Computed values

rev-vdW-DF2 gives solid Ag(C10H10F7O2)(PEt3) (C10H10F7O2 has SMILES CC(C)(C)C(=O)C=C([O-])C(F)(F)C(F)(F)C(F)(F)F) (molecular crystal, space group Pbcn, 8 formula units per primitive cell) (remark: this method missed its lab check on differences between like compounds; probably too high, as the crystal has no thermal expansion or disorder; a very soft mode may overstate the entropy and pressure) a ΔS_subl (T = 298 K, P = 1 bar) of 274 J/(mol K).
rev-vdW-DF2 predicts that the sublimation 1/2 Al2(C2H6NO)2(Et)4(s) → AlC6H16NO(g) (C2H6NO has SMILES NCC[O-]) (molecular crystal, space group P21/c, 2 formula units per primitive cell) (remark: this method missed its lab check on differences between like compounds; probably too high, as the crystal has no thermal expansion or disorder) has a ΔS_subl (T = 298 K, P = 1 bar) of 239 J/(mol K).
rev-vdW-DF2 predicts that Si2Br6 in solid form (1 formula unit per primitive cell of the C2/m molecular crystal) (remark: this method missed its lab check on differences between like compounds; probably too high, as the crystal has no thermal expansion or disorder) has a ΔS_subl (T = 298 K, P = 1 bar) of 181 J/(mol K).
rev-vdW-DF2 gives solid Ga2(C12H18N2O2)(Me)4 (C12H18N2O2 has SMILES CC([O-])=CC(C)=NCCN=C(C)C=C(C)[O-]) (molecular crystal, SG P-1, 1 f.u./primitive cell, hypothetical structure modeled on the Al analog) (remark: this method missed its lab check on differences between like compounds; probably too high, as the crystal has no thermal expansion or disorder) a ΔS_subl (T = 298 K, P = 1 bar) of 267 J/(mol K).
rev-vdW-DF2 predicts that solid-phase Al(C4H10O)Cl3 (with C4H10O given by the SMILES CCOCC) (P21/c molecular crystal with 4 formula units in the primitive unit cell) (remark: this method missed its lab check on differences between like compounds; probably too high, as the crystal has no thermal expansion or disorder) has a ΔS_subl (T = 298 K, P = 1 bar) of 201 J/(mol K).
rev-vdW-DF2 gives the sublimation La2(C4H14NSi2)6(s) → La2(C4H14NSi2)6(g) (C4H14NSi2 has SMILES C[SiH](C)[N-][SiH](C)C) (molecular crystal, space group P-1, 2 formula units per primitive cell) (remark: this method missed its lab check on differences between like compounds; probably too high, as the crystal has no thermal expansion or disorder) a ΔS_subl (T = 298 K, P = 1 bar) of 288 J/(mol K).
rev-vdW-DF2 gives solid C3H6Cl6Si3 (SMILES Cl[Si]1(Cl)C[Si](Cl)(Cl)C[Si](Cl)(Cl)C1) (P-1 molecular crystal with 2 formula units in the primitive unit cell) (remark: this method missed its lab check on differences between like compounds; probably too high, as the crystal has no thermal expansion or disorder) a ΔS_subl (T = 298 K, P = 1 bar) of 206 J/(mol K).
rev-vdW-DF2 gives the sublimation 1/2 Rh2(C11H19N2)4(s) → RhC22H38N4(g) (C11H19N2 has SMILES CC(C)(C)c1cc(C(C)(C)C)[n-]n1) (C2/c molecular crystal with 2 formula units in the primitive unit cell) (remark: this method missed its lab check on differences between like compounds; probably too high, as the crystal has no thermal expansion or disorder) a ΔS_subl (T = 298 K, P = 1 bar) of 325 J/(mol K).
rev-vdW-DF2 predicts that solid Ru(C5H4F)2 (C5H4F has SMILES Fc1cc[cH-]c1) (P21/c molecular solid, 4 f.u. in each primitive cell, hypothetical packing borrowed from the analogous iron compound) (remark: this method missed its lab check on differences between like compounds; probably too high, as the crystal has no thermal expansion or disorder) has a ΔS_subl (T = 298 K, P = 1 bar) of 208 J/(mol K).
rev-vdW-DF2 gives the sublimation reaction 2 HfCl4(s) → Hf2Cl8(g) (chain compound of P2/c symmetry, 2 formula units per primitive unit cell) (remark: this method missed its lab check on differences between like compounds; probably too high, as the crystal has no thermal expansion or disorder) a ΔS_subl (T = 298 K, P = 1 bar) of 259 J/(mol K).
rev-vdW-DF2 gives solid Si2H6S (SMILES [SiH3]S[SiH3]) (molecular crystal, space group Pbcn, 8 formula units per primitive cell) (remark: this method missed its lab check on differences between like compounds; probably too high, as the crystal has no thermal expansion or disorder) a ΔS_subl (T = 298 K, P = 1 bar) of 178 J/(mol K).
rev-vdW-DF2 gives the sublimation Ga2(dmae)2(Me)4(s) → Ga2(dmae)2(Me)4(g) (molecular crystal, space group Pna21, hypothetical packing copied from the In analogue) (remark: this method missed its lab check on differences between like compounds; probably too high, as the crystal has no thermal expansion or disorder) a ΔS_subl (T = 298 K, P = 1 bar) of 241 J/(mol K).
rev-vdW-DF2 predicts that solid Ga(dmae)2Cl (molecular crystal, space group Pna21, 4 formula units per primitive cell, an ordered model of a disordered crystal) (remark: this method missed its lab check on differences between like compounds; probably too high, as the crystal has no thermal expansion or disorder) has a ΔS_subl (T = 298 K, P = 1 bar) of 206 J/(mol K).
rev-vdW-DF2 predicts that solid Co(C7H10N2)2(C8H5F3NO)2 (C7H10N2 has SMILES CN(C)c1ccncc1, C8H5F3NO has SMILES [O-]C(=Cc1ccccn1)C(F)(F)F) (molecular crystal, space group P-1, 1 formula unit per primitive cell) (remark: this method missed its lab check on differences between like compounds; probably too high, as the crystal has no thermal expansion or disorder; a free molecule has an imaginary mode; a very soft mode may overstate the entropy and pressure) has a ΔS_subl (T = 298 K, P = 1 bar) of 325 J/(mol K).
rev-vdW-DF2 gives solid Y(iPr-guan)3 (molecular crystal, space group P-1, 2 formula units per primitive cell) (remark: this method missed its lab check on differences between like compounds; probably too high, as the crystal has no thermal expansion or disorder) a ΔS_subl (T = 298 K, P = 1 bar) of 260 J/(mol K).
rev-vdW-DF2 gives Sn2F4(s) → Sn2F4(g) (molecules joined by long bonds, space group C2/c, 4 formula units per primitive cell) (remark: this method missed its lab check on differences between like compounds; probably too high, as the crystal has no thermal expansion or disorder) a ΔS_subl (T = 298 K, P = 1 bar) of 195 J/(mol K).
rev-vdW-DF2 gives the sublimation 1/2 Zn2(C8H18NO)2(Et)2(s) → ZnC10H23NO(g) (C8H18NO has SMILES CC(CC(C)(C)[O-])N(C)C) (1 formula unit per primitive cell of the P-1 molecular crystal) (remark: this method missed its lab check on differences between like compounds; probably too high, as the crystal has no thermal expansion or disorder) a ΔS_subl (T = 298 K, P = 1 bar) of 241 J/(mol K).
rev-vdW-DF2 gives the sublimation of 1/4 Rh4F20(s) to RhF5(g) (P21/c molecular crystal with 2 formula units in the primitive unit cell) (remark: this method missed its lab check on differences between like compounds; probably too high, as the crystal has no thermal expansion or disorder; the crystal's vibrations may need more k-points; a free molecule has an imaginary mode; a free molecule's electronic state is unsure) a ΔS_subl (T = 298 K, P = 1 bar) of 212 J/(mol K).
rev-vdW-DF2 gives Mn(CO)5Cl in solid form (4 formula units per primitive unit cell of the Pnma molecular crystal) (remark: this method missed its lab check on differences between like compounds; probably too high, as the crystal has no thermal expansion or disorder) a ΔS_subl (T = 298 K, P = 1 bar) of 202 J/(mol K).
rev-vdW-DF2 predicts that the sublimation 1/2 Al2Br6(s) → AlBr3(g) (molecular crystal, space group P21/c, 2 formula units per primitive cell) (remark: this method missed its lab check on differences between like compounds; probably too high, as the crystal has no thermal expansion or disorder; a very soft mode may overstate the entropy and pressure) has a ΔS_subl (T = 298 K, P = 1 bar) of 173 J/(mol K).
rev-vdW-DF2 predicts that solid Hf(C5H5)2Cl2 (molecular crystal, space group P-1, 4 formula units per primitive cell, hypothetical packing copied from the Zr analogue) (remark: this method missed its lab check on differences between like compounds; probably too high, as the crystal has no thermal expansion or disorder) has a ΔS_subl (T = 298 K, P = 1 bar) of 204 J/(mol K).
rev-vdW-DF2 predicts that solid Hf(C9H27Si4)(NMe2)3 (C9H27Si4 has SMILES C[Si](C)(C)[Si-]([Si](C)(C)C)[Si](C)(C)C) (R3c molecular crystal with 2 formula units in the primitive unit cell) (remark: this method missed its lab check on differences between like compounds; probably too high, as the crystal has no thermal expansion or disorder) has a ΔS_subl (T = 298 K, P = 1 bar) of 244 J/(mol K).
rev-vdW-DF2 predicts that solid Cu(C7H11N2)2 (C7H11N2 has SMILES CC([NH-])=CC1=NCCC1) (P-1 molecular crystal with 2 formula units in the primitive unit cell) (remark: this method missed its lab check on differences between like compounds; probably too high, as the crystal has no thermal expansion or disorder) has a ΔS_subl (T = 298 K, P = 1 bar) of 256 J/(mol K).
rev-vdW-DF2 predicts that the sublimation 1/2 Mg2(dmamp)2(acac)2(s) → MgC11H21NO3(g) (molecular crystal, space group P-1, 1 formula unit per primitive cell) (remark: this method missed its lab check on differences between like compounds; probably too high, as the crystal has no thermal expansion or disorder) has a ΔS_subl (T = 298 K, P = 1 bar) of 257 J/(mol K).
rev-vdW-DF2 gives the sublimation Ga2(C4H7O3)2(Me)4(s) → Ga2(C4H7O3)2(Me)4(g) (C4H7O3 has SMILES COC(=O)C(C)[O-]) (P21/c molecular crystal with 2 formula units in the primitive unit cell) (remark: this method missed its lab check on differences between like compounds; probably too high, as the crystal has no thermal expansion or disorder) a ΔS_subl (T = 298 K, P = 1 bar) of 278 J/(mol K).
rev-vdW-DF2 predicts that solid Mo(C5H4tBu)2Cl2 (molecular crystal, space group P21) (remark: this method missed its lab check on differences between like compounds; probably too high, as the crystal has no thermal expansion or disorder) has a ΔS_subl (T = 298 K, P = 1 bar) of 229 J/(mol K).
rev-vdW-DF2 predicts that Fe(C5H5)2 in solid form (P21/c molecular crystal with 2 formula units in the primitive unit cell) (remark: this method missed its lab check on differences between like compounds; probably too high, as the crystal has no thermal expansion or disorder) has a ΔS_subl (T = 298 K, P = 1 bar) of 170 J/(mol K).
rev-vdW-DF2 predicts that Fe(PH3)(CO)4 in solid form (molecular crystal, space group Cc, 2 formula units per primitive cell) (remark: this method missed its lab check on differences between like compounds; probably too high, as the crystal has no thermal expansion or disorder) has a ΔS_subl (T = 298 K, P = 1 bar) of 201 J/(mol K).
rev-vdW-DF2 predicts that the sublimation 1/2 Zr2(C6H15NSi)2(NMe2)4(s) → ZrC10H27N3Si(g) (C6H15NSi has SMILES CC(C)(C)[Si](C)(C)[N-2]) (P21/c molecular crystal with 2 formula units in the primitive unit cell) (remark: this method missed its lab check on differences between like compounds; probably too high, as the crystal has no thermal expansion or disorder; a very soft mode may overstate the entropy and pressure) has a ΔS_subl (T = 298 K, P = 1 bar) of 238 J/(mol K).
rev-vdW-DF2 predicts that Nb4F20(s) → Nb4F20(g) (1 formula unit per primitive cell of the C2/m molecular crystal) (remark: this method missed its lab check on differences between like compounds; probably too high, as the crystal has no thermal expansion or disorder) has a ΔS_subl (T = 298 K, P = 1 bar) of 292 J/(mol K).
rev-vdW-DF2 predicts that the sublimation reaction 2 ZrF4(s) → Zr2F8(g) (framework structure, space group P42/m, 8 formula units per primitive cell) (remark: this method missed its lab check on differences between like compounds; probably too high, as the crystal has no thermal expansion or disorder) has a ΔS_subl (T = 298 K, P = 1 bar) of 309 J/(mol K).
rev-vdW-DF2 predicts that solid Cu(hfac)2 (1 formula unit per primitive cell of the P-1 molecular crystal) (remark: this method missed its lab check on differences between like compounds; probably too high, as the crystal has no thermal expansion or disorder; a very soft mode may overstate the entropy and pressure) has a ΔS_subl (T = 298 K, P = 1 bar) of 270 J/(mol K).